Simulation summary

- surface reaction CHCCC_ads → CHC_ads + C2_ads over Mo(110): RPBE//rev-vdW-DF2 (remark: not checked against measurements) surface reaction energy ΔE, each adsorbate in its own cell -0.98 eV
- the reaction HCOOH* → CHOH* + O* on Ru(0001) precovered with 1.3 (EtCp) per nm², 1.59 nm² cell: r²SCAN+rVV10//rev-vdW-DF2 (remark: not checked against measurements; an adsorbed state may be short-lived) surface reaction energy ΔE, each adsorbate in its own cell -0.76 eV
- amorphous SiO2 with 4.1 OH per nm², reaction O-[C5H13O2Si]* + HfI4 → O-HfI3* + [C5H13O2Si]I at a full inhibitor layer of trimethoxy(propyl)silane (bound by Si(nPr)(OMe)3 + H* → SiC5H13O2* + CH4O; 2.8 per nm²), 1.45 nm² cell: r²SCAN+rVV10 (remark: not checked against measurements; one patch of a glass that a learned potential made; the separated products may be too high; the slab has a lower form) reaction energy including product desorption, relative to the separated reactants 0.00 eV
- reaction C6H6* → cyclo[CCHCHCHCHCH]* + H* on Si-terminated C54-TiSi2(111) precovered with 18.4 Si per nm², cell cross-section 1.36 nm^2: r²SCAN+rVV10//rev-vdW-DF2 (remark: not checked against measurements; the surface itself rearranges; the layer rearranges into a lower form than its reference; an adsorbed state may be short-lived; the layer is metastable) surface reaction energy ΔE, each adsorbate in its own cell -1.21 eV
- W(110) with a terrace Cl coverage of 5.3 nm⁻², etch step *WOCl + *Cl → WOCl2(g) (the W is an adatom, and takes Cl from the terrace), 1.13 nm^2 surface supercell: RPBE//r²SCAN+rVV10 (remark: not checked against measurements) reaction energy with the adsorbed products as the final state 0.46 eV, ΔE_rxn with the product adsorbed in its lowest-energy form found 0.04 eV
- otherwise clean Si(001)-2×1, reaction BH2* → BH* + H* (decomposition of an adsorbed fragment; the group's H moves to a surface Si atom that is three or more bonds from its site, and its B atom bonds to a surface Ge atom that is bonded to its site) at the two atoms of one dimer (Ge-BH2 and Ge-H), 2.36 nm² cell: rev-vdW-DF2//r²SCAN+rVV10 (remark: not checked against measurements; the surface rearranged as it relaxed) E_rxn to the product, at the best site located -0.81 eV